First-principles data

[DFT (r2SCAN)] BaPdGa2Ge [I4mm]: elastic constant (C11) = 101 GPa, elastic constant (C12) = 44.8 GPa, elastic constant (C13) = 54.6 GPa, elastic constant (C33) = 101 GPa, elastic constant (C44) = 36.5 GPa, elastic constant (C66) = 31.6 GPa